First-principles data

formula; case; method; remark; isotropic ²⁹Si hyperfine coupling a [MHz]; axial ²⁹Si hyperfine coupling b (A∥ = a + 2b) [MHz]
diamond cubic Si; Au_Si–Li_i, charge +1, spin 3/2, about C3v symmetry, nucleus: Si with 4 Si at 2.34 to 2.40 Å and 1 Li at 2.45 Å, 4.02 Å from the atom with the most spin, mean of 3 alike; r²SCAN on HSE06 geometries; "the ground state is unsure; the isotropic part lacks core polarization"; -3.43; -1.65
3C-SiC; Mo_Si defect, 3C polytype, charge +1, spin 1/2, about D2d symmetry, nucleus: Si with 4 C at 1.88 to 1.89 Å, 6.18 Å from the atom with the most spin, mean of 8 alike; r²SCAN on HSE06 geometries; the isotropic part lacks core polarization; -1.96; -0.15